methylated amorphous SiO2 (a model of SiOCH), with 2.8 Si-CH3 and 1.4 OH per nm², reaction O-H* + AlHMe2 → O-AlMe2* + H2 (AlHMe2 = hydridodimethylaluminium), 1.45 nm² cell, gas at 10 Pa
functional: transition-state theory on rev-vdW-DF2//r2SCAN+rVV10
remark: this method missed its lab check on sticking probabilities; one patch of a glass that a learned potential made; the slab may have a lower form
Arrhenius activation energy for reaction from the adsorbed state (250 °C): 0.28 eV
log10 of the rate constant from the adsorbed state in s⁻¹ at 250 °C: 10.1
log10(k_rev/s⁻¹) at 250 °C: -0.6
log10 of the reactive sticking coefficient at 250 °C: 0.0

hydroxylated monoclinic ZrO2(-111), with 4.5 bridging OH per nm², reaction O-H* + Ru(EtCp)2 → O-Ru(EtCp)* + EtCpH (Ru(EtCp)2 = bis(ethylcyclopentadienyl)ruthenium) at a full inhibitor layer of (dimethylamino)trimethylsilane (bound by SiMe3(NMe2) + H* → SiC3H9* + C2H7N; 3.0 per nm²), less one molecule per cell,, 1.33 nm² cell, gas at 10 Pa
functional: transition-state theory on HSE06-D3(BJ)//r2SCAN+rVV10
remark: not checked against measurements; with estimated vibrations
Arrhenius activation energy for reaction from the adsorbed state (250 °C): 3.22 eV
log10 of the rate constant from the adsorbed state in s⁻¹ at 250 °C: -18.6
log10(k_rev/s⁻¹) at 250 °C: 7.8
log10 of the reactive sticking coefficient at 250 °C: -26.6

clean Cu(111) surface, reaction Ru(EtCp)2 → C14H17Ru* + H* (by C-H scission; Ru(EtCp)2 = bis(ethylcyclopentadienyl)ruthenium) at a full inhibitor layer of benzenethiol (bound by PhSH → C6H5S* + ½ H2; 5.4 per nm²), less one molecule per cell,, 1.48 nm² supercell, gas pressure 10 Pa
functional: transition-state theory on r2SCAN+rVV10
remark: not checked against measurements; an unconfirmed saddle; the inhibitors move aside, over an unknown barrier; with estimated vibrations
Arrhenius activation energy for reaction from the adsorbed state (250 °C): 2.51 eV
lg(A/s⁻¹) for the forward reaction of the adsorbed reactant, T = 250 °C: 13.9
log10 of the rate constant from the adsorbed state in s⁻¹ at 250 °C: -10.3
log10(k_rev/s⁻¹) at 250 °C: 11.2
log10 of the reactive sticking coefficient at 250 °C: -23.7

amorphous Al2O3 with 7.2 OH per nm², reaction [C5H7O2]* + Mo(PhEt)2 → [C5H7O2]Mo(PhEt)* + PhEt (Mo(PhEt)2 = bis(ethylbenzene)molybdenum) at a full inhibitor layer of acetylacetone (enol) (bound by Hacac + OH* → C5H7O2* + H2O; 3.6 per nm²), less one molecule per cell,, 1.11 nm² cell, gas at 10 Pa
functional: transition-state theory on optB88-vdW//r2SCAN+rVV10
remark: not checked against measurements; a lower path may exist; crowded by its periodic images; from a constrained structure, not a true saddle; one patch of a glass that a learned potential made; the slab has a lower form; with estimated vibrations
Arrhenius activation energy for reaction from the adsorbed state (250 °C): 2.80 eV
log10 of the rate constant from the adsorbed state in s⁻¹ at 250 °C: -14.7

β-Si3N4(0001) slab carrying 6.0 OH and 6.0 NH surface groups per nm², reaction O-H* + Ru(dmpd)2 → O-Ru(dmpd)* + Hdmpd (Ru(dmpd)2 = bis(2,4-dimethylpentadienyl)ruthenium), 1.50 nm² supercell, gas pressure 10 Pa
functional: transition-state theory on rev-vdW-DF2//r2SCAN+rVV10
remark: this method missed its lab check on sticking probabilities; a lower path may exist; the saddle may be that of another motion; the slab has a lower form
Arrhenius activation energy for reaction from the adsorbed state (250 °C): 0.98 eV
log10 of the rate constant from the adsorbed state in s⁻¹ at 250 °C: 3.4
log10(k_rev/s⁻¹) at 250 °C: 9.0
log10 of the reactive sticking coefficient at 250 °C: -8.2

amorphous Ta2O5 with 4.7 OH per nm², reaction OH* + Hacac → acac* + H2O (Hacac = acetylacetone (enol)), 1.27 nm² cell, gas at 10 Pa
functional: transition-state theory on optB88-vdW//r2SCAN+rVV10
remark: r2SCAN+rVV10 missed its lab check on sticking probabilities; one patch of a glass that a learned potential made; the slab has a lower form
Arrhenius activation energy for reaction from the adsorbed state (250 °C): 0.27 eV
log10 of the rate constant from the adsorbed state in s⁻¹ at 250 °C: 10.1
log10(k_rev/s⁻¹) at 250 °C: 12.9
log10 of the reactive sticking coefficient at 250 °C: 0.0

bare Ru(0001), reaction HfCp(NMe2)3 → Hf(C5H5)(NMe2)2* + NMe2* (HfCp(NMe2)3 = (cyclopentadienyl)tris(dimethylamido)hafnium) at a full inhibitor layer of butanoic acid (bound by nPrCOOH → C4H7O2* + ½ H2; 6.3 per nm²), 1.57 nm² cell, gas at 10 Pa
functional: transition-state theory on optB88-vdW//r2SCAN+rVV10
remark: not checked against measurements; a surface atom is drawn up, over an unknown barrier; an inhibitor lifts off the surface, over an unknown barrier; from a constrained structure, not a true saddle; includes a rearrangement of the surface; its electronic state is in doubt; the inhibitors move aside, over an unknown barrier; with estimated vibrations
Arrhenius activation energy for reaction from the adsorbed state (250 °C): 5.77 eV
log10 of the rate constant from the adsorbed state in s⁻¹ at 250 °C: -47.3
log10 of the reactive sticking coefficient at 250 °C: -59.6

amorphous HfO2 surface with an OH density of 6.7 nm⁻², reaction O-H* + HfCl4 → O-HfCl3* + HCl at a full inhibitor layer of butylamine (bound by BuNH2 + OH* → C4H10N* + H2O; 4.2 per nm²), less one molecule per cell,, 1.19 nm² supercell, gas pressure 10 Pa
functional: transition-state theory on r2SCAN+rVV10
remark: not checked against measurements; an unconfirmed saddle; one patch of a glass that a learned potential made; with estimated vibrations
Arrhenius activation energy for reaction from the adsorbed state (250 °C): 1.08 eV
lg(A/s⁻¹) for the forward reaction of the adsorbed reactant, T = 250 °C: 13.1
log10 of the rate constant from the adsorbed state in s⁻¹ at 250 °C: 2.7
log10(k_rev/s⁻¹) at 250 °C: 11.8
log10 of the reactive sticking coefficient at 250 °C: 0.0

clean Mo(110) surface, reaction Mo(NMe2)4 → Mo(NMe2)3* + NMe2* (Mo(NMe2)4 = tetrakis(dimethylamido)molybdenum), 1.12 nm² supercell, gas pressure 10 Pa
functional: transition-state theory on r2SCAN+rVV10
remark: this method missed its lab check on sticking probabilities; a higher saddle may lie on the way; other bonds change too; the adsorbed molecule has a nearly broken bond
Arrhenius activation energy for reaction from the adsorbed state (250 °C): 0.05 eV
lg(A/s⁻¹) for the forward reaction of the adsorbed reactant, T = 250 °C: 13.0
log10 of the rate constant from the adsorbed state in s⁻¹ at 250 °C: 12.5

clean Pt(111) surface, reaction BuSH → SBu* + H* (by S-H scission; BuSH = butanethiol), 1.07 nm² supercell, gas pressure 10 Pa
functional: transition-state theory on optB88-vdW//r2SCAN+rVV10
remark: r2SCAN+rVV10 missed its lab check on sticking probabilities; its electronic state is in doubt
Arrhenius activation energy for reaction from the adsorbed state (250 °C): 0.11 eV
log10 of the rate constant from the adsorbed state in s⁻¹ at 250 °C: 11.6
log10(k_rev/s⁻¹) at 250 °C: 6.6
log10 of the reactive sticking coefficient at 250 °C: 0.0

bare W(110), reaction Si(nBu)(OH)3 → C4H11O3Si* + H* (by O-H scission; Si(nBu)(OH)3 = butyltrihydroxysilane), 1.13 nm² cell, gas at 10 Pa
functional: transition-state theory on r2SCAN+rVV10
remark: this method missed its lab check on sticking probabilities; the adsorbed molecule has a nearly broken bond; with estimated vibrations
Arrhenius activation energy for reaction from the adsorbed state (250 °C): 0.56 eV
lg(A/s⁻¹) for the forward reaction of the adsorbed reactant, T = 250 °C: 13.4
log10 of the rate constant from the adsorbed state in s⁻¹ at 250 °C: 8.1

Si(100)-(2×1), with one OH and one H on each dimer, and every OH on the same side of the row, reaction Si-H* + Ru(EtCp)2 → Si-Ru(EtCp)* + EtCpH (Ru(EtCp)2 = bis(ethylcyclopentadienyl)ruthenium) at a full inhibitor layer of (dimethylamino)trimethylsilane (bound by SiMe3(NMe2) + H* → SiC3H9* + C2H7N; 3.4 per nm²), less one molecule per cell,, 1.18 nm² cell, gas at 10 Pa
functional: transition-state theory on optB88-vdW//r2SCAN+rVV10
remark: not checked against measurements; with estimated vibrations
Arrhenius activation energy for reaction from the adsorbed state (250 °C): 3.51 eV
log10 of the rate constant from the adsorbed state in s⁻¹ at 250 °C: -22.7
log10(k_rev/s⁻¹) at 250 °C: 3.1
log10 of the reactive sticking coefficient at 250 °C: -29.9

amorphous WO3 with 4.1 OH per nm² (a model of tungsten's native oxide), reaction O-H* + HfCl4 → O-HfCl3* + HCl, 1.46 nm² cell, gas at 10 Pa
functional: transition-state theory on rev-vdW-DF2//r2SCAN+rVV10
remark: this method missed its lab check on sticking probabilities; one patch of a glass that a learned potential made
Arrhenius activation energy for reaction from the adsorbed state (250 °C): 0.31 eV
log10 of the rate constant from the adsorbed state in s⁻¹ at 250 °C: 9.6
log10(k_rev/s⁻¹) at 250 °C: 11.0
log10 of the reactive sticking coefficient at 250 °C: 0.0

clean TiN(100), reaction [C4H9S]* + MoCp2H2 → H* + [C4H9S]MoH(C5H5)2 (MoCp2H2 = bis(cyclopentadienyl)dihydridomolybdenum) at a full inhibitor layer of butanethiol (bound by BuSH → C4H9S* + ½ H2; 5.6 per nm²), 1.78 nm² supercell, gas pressure 10 Pa
functional: transition-state theory on rev-vdW-DF2//r2SCAN+rVV10
remark: not checked against measurements; from a constrained structure, not a true saddle; the reference layer relaxed to a lower form; with estimated vibrations
Arrhenius activation energy for reaction from the adsorbed state (250 °C): 4.61 eV
log10 of the rate constant from the adsorbed state in s⁻¹ at 250 °C: -32.2
log10 of the reactive sticking coefficient at 250 °C: -46.9